PtAgF6 [P-1], 300 K / r²SCAN / phonon frequency below which 50% of the heat is carried: 43 1/cm / phonon frequency below which 90% of the heat is carried: 165 1/cm